Within vdW-DF-cx, KO3Br (R3m) is found to have a calculated largest spacing between adjacent energy levels near the Fermi level of 3.850 eV and a calculated energy of the lowest unoccupied state relative to the highest occupied state of 3.850 eV.